First-principles data

DFT (PBEsol) run on LaZr2Ir2(100) (I4/mmm, #139), film 6.8 angstroms in thickness finished: surface formation energy = 1.75 J/m2
DFT (r2SCAN) run on ordered Hf1.5Zr0.5Al (P-3m1, #164) finished: crystal density = 9.450 g/cm³, mean NN distance = 2.846 Å, a-axis lattice constant = 4.837 Å, lattice parameter c = 5.902 Å, average distance between Zr and its 11 nearest neighbours = 3.124 Å, average distance between Hf and its 11 nearest neighbours = 3.053 Å
DFT (r2SCAN) run on VCu5Al2 (Pmmm), neutral Al-on-Cu antisite (next to 8 Cu), 32-atom cell finished: average nearest-neighbor outward relaxation at the defect site = -0.005 Å, maximum host-atom displacement Δr_max = 0.038 Å
hybrid DFT (HSE06) run on AlZrSe (P4/nmm, #129) finished: calculated energy gap = 0.00 eV